Formula & Case & Method & Average AIM (Bader) charge of Mg [e] & Average AIM (Bader) charge of Hf [e] & Average AIM (Bader) charge of Zr [e] & Average AIM (Bader) charge of O [e] \\
\hline
polar orthorhombic (Pca21) Hf0.5Zr0.5O2 with Mg on 3.12% of the cation sites and compensating vacancies on 1.56% of the O sites & (111) film at +1% biaxial strain, one quasi-random Zr16Hf15MgO63 cell & r2SCAN+rVV10 & 1.77 & 2.73 & 2.69 & -1.36 \\